Simulation summary

Cs2NiSbAs in Amm2
functional: r2SCAN meta-GGA
density: 4.90 g/cm³
energy above competing phases: 37 meV/atom
cohesive energy: 2.79 eV/atom

FeB-type YPt in Pnma
functional: DFT (PBEsol)
density: 11.01 g/cm³
states at Fermi level: 0.57 per eV per atom

AuCdAl in F-43m
functional: r2SCAN meta-GGA
density: 9.01 g/cm³
energy above competing phases: 120 meV/atom
cohesive energy: 2.91 eV/atom
states at Fermi level: 0.34 per eV per atom

GdNiC2 in Amm2
functional: DFT-LDA
density: 8.46 g/cm³
states at Fermi level: 0.36 per eV per atom

NdSeS in Immm
functional: r2SCAN+rVV10
density: 5.43 g/cm³
energy above competing phases: 32 meV/atom

K2TeI6 in P2_1/c
functional: r2SCAN+rVV10
density: 4.34 g/cm³
energy above competing phases: -36 meV/atom
cohesive energy: 2.31 eV/atom

BiTh2ON in Cmme
functional: r2SCAN+rVV10
density: 10.85 g/cm³
energy above competing phases: -86 meV/atom
cohesive energy: 7.00 eV/atom

Zr3NiC4 in Immm
functional: r2SCAN meta-GGA
density: 6.82 g/cm³
energy above competing phases: 239 meV/atom
cohesive energy: 7.04 eV/atom
states at Fermi level: 0.33 per eV per atom